HISS run on an O vacancy near the interface of amorphous La2O3 on amorphous SiO2, 2.2 Å into the amorphous La2O3 from interface 2, at a site bonded to 4 La, Fermi level at the VBM of amorphous La2O3, against O2 molecules (remark: one site in one model; not checked against measurements) finished: formation energy, charge state 0 = 6.58 eV
r2SCAN+rVV10 run on hydroxylated monoclinic HfO2(001), with 7.6 bridging OH per nm², band of the antisymmetric Hf-O stretch of O bonded to three Hf (mixed with the antisymmetric Hf-O stretch of O bonded to two Hf; the highest in wavenumber of 3 such; one mode per cell) at the reacting site after the step O-H* + (O)2HfCl2* → (O)3HfCl* + HCl (earlier: HfCl4 binds at O-H and loses Cl as HCl, then the grafted group loses Cl as HCl to another O-H; one surface proton had also moved), 1.1 nm² cell (remark: the product may have lower forms) finished: mean bond length ⟨r⟩ of the stretching bonds = 2.059 Å, Cartesian force constant of the bonded pair projected onto the bond axis = 9.4 eV/Å², contrib. of named motion to band = 54 %
HSE06 run on zinc-blende SiGe (F-43m), Fe on Si's site, an ordered alloy, charge 0, spin 2, about C3v symmetry, nucleus: Ge with 3 Si at 2.38 to 2.41 Å and 1 Fe at 2.43 Å, 2.43 Å from the atom with the most spin, mean of 3 alike (remark: the isotropic part lacks core polarization) finished: smallest-magnitude principal value of the ⁷³Ge hyperfine tensor = -5.34 MHz, ⁷³Ge hyperfine principal value A_2 (ordered by magnitude) = -5.64 MHz, principal ⁷³Ge HFCC of greatest magnitude = -8.34 MHz
RPBE//r2SCAN+rVV10 run on (101) surface of α-cristobalite SiO2 with 4.9 Q³ silanols per nm², reaction O-AlMeCl* + NH2 → O-AlCl(CH2)* + NH3 (hydrogen abstraction by a radical; following O-H* + AlMe2Cl → O-AlMeCl* + CH4; the grafted Al is bonded to one O and one OH of the surface), A_cell = 1.63 nm² (remark: not checked against measurements) finished: reaction energy with reactants and products at infinite separation = -0.35 eV, relative energy of the adsorbed product state before desorption (separated reactants = 0) = -0.34 eV, desorption energy E_des of the gaseous product = -0.01 eV
r2SCAN+rVV10 run on O dangling bond (backed by three Hf) with Cl in place of the O near the interface of amorphous HfO2 on monolayer WS2, 1.9 Å from interface 1 on the amorphous HfO2 side (remark: one site in one model; not checked against measurements) finished: passivation reaction energy (negative if exothermic) exchanging atoms with Cl2 molecules and O2 molecules (Fermi level at mid-gap of monolayer WS2) = 0.04 eV
r²SCAN run on HfO2, tetragonal, S.G. P42/nmc, N on 3.12% of anion sites, compensating O vacancies on 1.56% of O sites, sharing the in-plane lattice of the polar phase's (001) film at -2% biaxial strain, in the orientation where its own energy is lowest, Hf32O61N2 computational cell (remark: the same calculation in r2SCAN+rVV10 missed its lab check; the tetragonal cell is distorted, and is tetragonal only on average) finished: energy relative to the polar orthorhombic Pca2_1 film = 49.4 meV per formula unit
GGA-PBEsol run on fluorite CaF2, Ti(i), most stable configuration on the diffusion path (remark: not checked against measurements) finished: Ω_rel for q = +2 with E_F at the valence-band maximum = 16.6 Å^3, relaxation volume (charge state +2, electron reservoir at the CBM) = 38.2 Å^3
r2SCAN on r2SCAN+rVV10 geometries run on bare monoclinic ZrO2(-111), surface Zr atom (bonded to 6 O, and to O of the adsorbate; 1.4 Å below the adsorbate-free surface's top heavy atom) beside reacted SiMe3(OMe) (split into C3H9Si (on O) and CH3O (on Zr)), coverage 0.75 per nm² (remark: other products may be lower) finished: Bader atomic charge q(Zr) in the electronic ground state = 2.65 e, Bader charge on core-ionised Zr, counting the hole's positive charge = 2.69 e
HISS run on β-Ga2O3, Li(Ga)–V(O) complex, CN(Ga site) = 6 O at 2.00 Å on average, CN(O site) = 3 Ga at 1.87 Å on average, total moment 1 μ_B in the -1 charge state and 0 μ_B in the -2 charge state, using the metastable structure of the -1 charge state (remark: one charge is never the lowest (negative U); such barriers missed their lab check, and real ones can be far lower) finished: classical electron trapping barrier from configuration-coordinate potential energy curves, defect charge -1 before capture = 0.04 eV, nonradiative electron capture barrier in the Marcus approximation, charge state -1 before capture = 0.06 eV
HSE06 on r2SCAN geometries run on amorphous gallium zinc oxide with an atomic Ga:Zn ratio of 1:5, O atom (bonded to 4 Zn; 3.98 Å from the defect) at an O vacancy holding two H (charge +2; as one H on metal and a hydroxyl; the missing O was bonded to 1 Ga and 3 Zn; nearest metals Ga at 1.8 Å, Zn at 1.9 Å, Zn at 2.5 Å, Ga at 3.2 Å and Zn at 3.2 Å) (remark: such values missed their lab check; a learned potential made the glass; the sign means little, as η is near 1) finished: electric quadrupole coupling constant C_Q of the O-17 nucleus = -0.64 MHz
PBEsol ΔSCF on r2SCAN+rVV10 geometries run on bare θ-TaN(0001), ending in Ta, surface Ta atom (bonded to 3 N, and to Cl and Mo of the adsorbate; 0.1 Å above the adsorbate-free surface's top heavy atom) beside reacted MoCl5 (split into Cl2Mo (on Ta) and 3 × Cl (on Ta)), at a coverage of 1.12/nm² (remark: its lab check passed, but had no case like this; the surface is metastable, as it has a lower form; its calibration, in a metal, may not carry over; other products may be lower) finished: Ta 4f7/2 binding energy (referenced to the Fermi level, calibrated to one measured line) = 22.80 eV
r2SCAN+rVV10 run on clean TiO2-terminated tetragonal SrTiO3(001) surface after substitution of 7.4 O nm⁻² by 2 F each, removal of one surface atom as TiF4(g), 1.21 nm² slab cell (remark: not checked against measurements; a rebuilt layer, which a real surface needn't reach; an upper bound; the slab may be too thin) finished: energy of removal at the most favourable site found, using surface ligands where any are needed = 5.60 eV